A surface Mo atom (bonded to 2 O and 10 Mo, and to S of the adsorbate; 1.0 Å below the adsorbate-free surface's top heavy atom) beside intact adsorbed EtSH on Mo(110), with half a layer of O in threefold hollows (2×1) (coverage 0.89 per nm²) was studied in r²SCAN+rVV10 (remark: at best metastable, as a reacted form is lower), where its shortest bond length Mo-O equals 2.05 Å, its longest bond length Mo-O equals 2.11 Å, its shortest bond length Mo-Mo equals 2.64 Å, its longest bond length Mo-Mo equals 3.21 Å and its bond length Mo-S (to the adsorbate) equals 2.47 Å.